Computed values

Formula, Space group, Case, Functional, Remark, Result
ferroelectric orthorhombic (Pca2_1) ZrO2(001) sandwiched between short-circuited Si-terminated CoSi2(001) electrodes, -, "8 cation planes thick, fluorite-type CoSi2 strained to fit the film, abrupt single-domain model, polarization counted from cubic fluorite, at the interface that the polarization points toward", r²SCAN+rVV10, not checked against measurements, d_int (last cation plane of the film to first plane of the electrode) 2.32 angstrom; electrode rumpling (first atomic layer) 0.06 angstrom; Bader charge per unit area of the electrode half nearer the interface 1.70 e/nm²; average net Bader charge of the outermost O in the film -1.50 e; maximum height of the film's O atoms above its outermost cation plane 0.63 angstrom
layered hexagonal (held flat) AlN with Lu on 8.33% of the cation sites, -, "clamped to the wurtzite phase's (0001) plane at -2% biaxial strain, one quasi-random Al44Lu4N48 cell", PBEsol, not checked against measurements, a-axis lattice constant 3.101 angstrom; unit-cell parameter c 4.589 angstrom
gaseous GeMe(OH)2, -, name: dihydroxo(methyl)germanium, ωB97X-D3(BJ), -, Hirshfeld charge of the germanium atom 0.40 e; Hirshfeld partial charge on the methyl (Me) ligand -0.04 e; lowest Hirshfeld charge on a single hydroxo ligand -0.19 e; maximum Hirshfeld group charge q(OH) of an individual hydroxo ligand -0.17 e; Hirshfeld N_α − N_β for the Ge atom 0.64; Hirshfeld spin population of the methyl group 0.16
LuSi, Cmcm, Lu-rich by 0.2 at.%, RPBE + dilute-defect thermodynamics, the same calculation in r2SCAN missed its lab check on diffusion in compounds; a lower path may exist, "apparent activation energy of b-axis diffusion at 300 °C, Si vacancy mechanism, formation plus migration 4.17 eV; total effective activation energy Q_b for diffusion parallel to the b axis by the Lu antisite/vacancy defect pair at 300 °C, sum of formation and migration terms 3.63 eV; total effective activation energy Q_b for diffusion parallel to the b axis by the Si antisite/vacancy defect pair at 300 °C, sum of formation and migration terms 10.81 eV; Q_eff for b-axis diffusion via divacancies at 300 °C, E_f + E_m 4.91 eV"